Simulation summary

| formula | symmetry | system | theory | remark | result |
|---|---|---|---|---|---|
| a-In-Zn-O (cation ratio In:Zn = 1:3) | - | Zn atom (bonded to 4 O; 3.19 Å from the defect) at an O vacancy holding one H (charge +1; as H on metal; the missing O was bonded to 2 In and 2 Zn; nearest metals Zn at 1.9 Å, Zn at 2.2 Å, In at 2.4 Å, In at 2.4 Å and Zn at 3.1 Å) | LAK on r2SCAN geometries | such values missed their lab check; a learned potential made the glass | quadrupole coupling C_Q of ⁶⁷Zn 22.8 MHz |
| TiAl (titanium aluminide) | P4/mmm | L1₀, equal biaxial tensile strain in (001), normal direction relaxed | r2SCAN meta-GGA | run without spin, though a magnetic state lies lower at the highest stress; past the first instability in r2SCAN | shortest Ti-Al distance (among the unstrained crystal's neighbours, at the highest stress) 2.82 Å; longest Ti-Al distance (among the unstrained crystal's neighbours, at the highest stress) 2.82 Å |
| an α-In2Se3-type monolayer of In2SSe2 (S-In-Se-In-Se from the bottom) | - | the polar form is the one with its fourfold metal below, in a form with sixfold metals and the middle anion centred (AbCaB), on the polar form's lattice | r2SCAN+rVV10 | not checked against measurements | energy relative to the polar form 24.33 meV per 5-atom cell |
| amorphous In-Zn oxide (In:Zn = 1:2) | - | O atom (bonded to 1 In and 3 Zn; 3.91 Å from the defect) at interstitial H (charge +1; as a hydroxyl; nearest metals Zn at 2.3 Å, Zn at 2.5 Å, Zn at 2.5 Å, In at 2.6 Å and Zn at 2.7 Å) | r2SCAN meta-GGA | such values missed their lab check; a learned potential made the glass | quadrupole coupling C_Q of ¹⁷O 1.63 MHz; field-gradient asymmetry η 0.23 |